Simulation summary

| compound | case | theory | remark | binding energy relative to interstitial H 4.1 Å into amorphous SiO<sub>2</sub>, bound positive, midgap Fermi level of amorphous InGaZnO<sub>4</sub> [eV] |
|---|---|---|---|---|
| oxygen vacancy with incorporated hydrogen near the interface between amorphous SiO<sub>2</sub> and the amorphous InGaZnO<sub>4</sub> beneath it | 0.8 Å into the amorphous InGaZnO4 from interface 1 | DFT-HSE06 | one site in one model; a lower structure may be missing; the passivant doesn't stay bonded at the defect; binding against interstitial H probably comes from the glass's unlike sites, not an attraction; includes a wider rearrangement of the stack; not checked against measurements | 1.12 |